r²SCAN run on orthorhombic Ag₃AuSn₄ (Cmce) finished: E_form = 0.0 eV/atom
PET-OMAD-S (machine-learned potential) run on rhombohedral LaAu₄AgGa₂ (R-3m) finished: E_form = -0.4 eV/atom
PBEsol run on orthorhombic Eu₂Mg₄SiGe₃ (Amm2) finished: E_form = -0.5 eV/atom
r²SCAN run on Ti2C (P-3m1) finished: E_form = -0.7 eV/atom
r2SCAN+SOC run on orthorhombic Cd₅S₃Se₂ (Immm) (remark: doubtful: it includes the strain energy of another functional's geometry) finished: E_form = -0.7 eV/atom
LAK run on monoclinic YMoAs₃ (P2₁/m) (remark: doubtful: it includes the strain energy of another functional's geometry) finished: E_form = -0.3 eV/atom
r²SCAN run on monoclinic Ta₃MoN₄ (P2/m) finished: E_form = -0.9 eV/atom
HSE06+D3(BJ) run on monoclinic HfSeTe (Pm) (remark: doubtful: it includes the strain energy of another functional's geometry) finished: E_form = -1.2 eV/atom
LDA run on cubic Mn₂ZnGa (Fm-3m) (remark: doubtful: it includes the strain energy of another functional's geometry) finished: E_form = 0.2 eV/atom
r2SCAN+D3(BJ)-ATM run on trigonal CdGa₂HfO₆ (P-3m1) finished: E_form = -2.3 eV/atom
HSE06 run on orthorhombic Nb₄VTl (Amm2) finished: E_form = 0.1 eV/atom
PET-OMAD-S (machine-learned potential) run on tetragonal Mg₂Ru₂P (P4/mbm) finished: E_form = -0.4 eV/atom
PBEsol run on monoclinic In₂GaP₃ (Cm) finished: E_form = -0.2 eV/atom
r2SCAN+rVV10 run on monoclinic ScBi₃Se₄TeS (Cm) finished: E_form = -0.7 eV/atom
SevenNet-l3i5+D3(BJ) (machine-learned potential) run on Cs2AgAuCl4F2 (Fmmm) finished: E_form = -1.4 eV/atom
r²SCAN run on rhombohedral MgYPd₄Sn₂ (R-3m) finished: E_form = -0.8 eV/atom
TPSS run on tetragonal CsRbNbCl₄Br₂ (I-4m2) (remark: doubtful: it includes the strain energy of another functional's geometry) finished: E_form = -1.6 eV/atom
PBEsol run on orthorhombic Ir₆SnGe₂B₆ (Fmmm) finished: E_form = -0.1 eV/atom
LDA run on orthorhombic Sc₂Si₃ (Fdd2) (remark: doubtful: it includes the strain energy of another functional's geometry) finished: E_form = -0.7 eV/atom
SevenNet-0 (machine-learned potential) run on monoclinic Te₂SeSO₈ (Cm) finished: E_form = -1.0 eV/atom
HSE06 run on hexagonal Hf₃Co₂Ga₄ (P-6) finished: E_form = -0.5 eV/atom
r2SCAN+SOC run on monoclinic Zr₄Mo₄Si₃Ge (Pm) (remark: doubtful: it includes the strain energy of another functional's geometry) finished: E_form = -0.7 eV/atom
LDA run on orthorhombic In₅Ga₃ (Fmmm) (remark: doubtful: it includes the strain energy of another functional's geometry) finished: E_form = 0.1 eV/atom
PBEsol run on triclinic Ca₁₀N₄SeS₃ (P1) finished: E_form = -1.4 eV/atom